DFT results

When SeSnTe (P1) is calculated with rVV10, the electronic density of states near the Fermi level (within about 0.4 eV) is 0.553 states/eV per atom, the maximum phonon frequency at Γ (simulation cell) is 158.7 cm-1 and the mixing energy relative to SnSe2 and SnTe2 in the P-3m1 structure is 20.06 meV atom⁻¹.
We ran r2SCAN+SOC on AlCuV (P4/nmm) and found that its electronic density of states near the Fermi level (within about 0.4 eV) is 0.529 states/eV per atom.